Simulation summary

With rev-vdW-DF2, we obtain for the reaction Mo(Cp)* → Mo(cyclo[CCHCHCHCH])* + H* on Mo(321) (remark: this method puts whole depositions too far uphill) a surface reaction energy ΔE, each adsorbate in its own cell of -0.52 eV.